Computed values

Ge3As2 [R-3m] by r2SCAN, from the Fermi surface → average Drude plasma frequency calculated with r2SCAN 6.27 eV
Sn3Se4 [R-3m] by r2SCAN, from the Fermi surface → average Drude plasma frequency calculated with r2SCAN 3.04 eV
Cu4Te3 [R-3m] by r2SCAN, from the Fermi surface → average Drude plasma frequency calculated with r2SCAN 3.88 eV
Lu3SbTe2 [P-3m1] by r2SCAN, from the Fermi surface → average Drude plasma frequency calculated with r2SCAN 3.29 eV
Bi2In2Te5 [P-3m1] by r2SCAN, from the Fermi surface → average Drude plasma frequency calculated with r2SCAN 3.29 eV